Computed values

formula & space group & method & elastic stiffness coefficient c$_{44}$ [GPa] & Poisson's ratio (Hill) & longitudinal wave speed c$_L$ in a polycrystal [km/s] & transverse wave speed c$_T$ in a polycrystalline solid [km/s] & Θ$_D$ (elastic) [K] & measured \\
\hline
Ru & Fm-3m & DFT (PBE) & 245.5 & 0.249 & 6.783 & 3.923 & 538.6 & Ru (A3, P63/mmc): Debye temperature 580 K; Ru (hcp, P63/mmc): Poisson's ratio 0.251, longitudinal speed of sound 6534 m/s, transverse speed of sound 3740 m/s \\